Q: What does harmonic transition-state theory on optB88-vdW//rev-vdW-DF2 give for Mo(CH3)Cl2(ads) → MoCl2(ads) + CH3(ads) on Mo(110) (remark: the same calculation in rev-vdW-DF2 missed its lab check on barriers)?
A: The log10 of the forward rate coefficient in s⁻¹ at 200 °C is 12.4, the log10 of the forward rate coefficient in s⁻¹ at 300 °C is 12.4, the log10 of the forward rate coefficient in s⁻¹ at 400 °C is 12.5 and the log10 of the reverse rate coefficient in s⁻¹ per surface site at 300 °C, for unit coverages of the reacting species is 5.5.